First-principles data

With r²SCAN, we obtain for monoclinic Cu₂TlSeS₂ (#9) a nearest neighbours (Cu–S) of 2.26 Å, a nearest neighbours (Cu–Se) of 2.39 Å and a nearest neighbours (Tl–S) of 2.58 Å. With r²SCAN, we obtain for tetragonal Mn₅Si (#123) a mean Bader charge (Mn) of 0.06 e and a mean Bader charge (Si) of -0.29 e. With r²SCAN, we obtain for triclinic Zn₃NiMg (#1) an electrons per atom (filled shells, Ni 3d) of 9.1, a band centre from the Fermi level (filled shells, Ni 3d) of -1.64 eV, an electrons per atom (filled shells, Zn 3d) of 10 and a band centre from the Fermi level (filled shells, Zn 3d) of -7.71 eV. Calculations on monoclinic Ni₄Ti₂ZrP₄ (#6) with r²SCAN yield a sunlight absorbed by an opaque piece of 47 %, a daylight through a 10 nm film of 23 %, a width of hyperbolic range of 0.00 eV and a mean interband ε2 from 800 to 2500 nm of 32. Calculations on monoclinic Bi₄Sc₂Sr₃ (#12) with r²SCAN+rVV10 yield a bulk modulus of 28 GPa. Calculations on tetragonal Rh₂ZrMg (#123) with r²SCAN yield a volume of 16 Å³/atom. With r²SCAN+rVV10, we obtain for triclinic C₁₄H₁₇NO₆S (#2) a hole mass (at 7° from the normal to the ac plane) of 29 m_e. With r²SCAN, we obtain for LaYMn2Si4 (Pm) a largest spin moment within a sphere of 3.03 μB. Calculations on Ba2Cu4USe6 (P21/c) with r²SCAN shifted to the HSE06 gap yield a calculated onset above band gap of 0.20 eV, an onset of direct absorption at 10 per μm of 2.88 eV, a direct absorption at 589 nm of 0.23 per μm and an efficiency of an ideal solar cell 0.5 μm thick by direct absorption of 17.6 %. Calculations on MgMn2O4 (I41/amd) with r²SCAN+U yield a bulk over shear modulus of 2.36, a longitudinal sound speed of 7.26 km/s, a transverse sound speed of 3.78 km/s, a mean sound speed of 4.23 km/s, a Debye temperature of 567 K and a minimum lattice thermal conductivity of 1.7 W/(m K). Calculations on hexagonal Al₅Mg₄ (#194) with r²SCAN yield a volume of 21 Å³/atom. Calculations on Sc2Rh4Pd2B (I4/mmm) with r²SCAN yield an elastic constant (C11) of 325 GPa, an elastic constant (C12) of 113 GPa, an elastic constant (C13) of 147 GPa, an elastic constant (C33) of 276 GPa, an elastic constant (C44) of 80.8 GPa and an elastic constant (C66) of 68.2 GPa.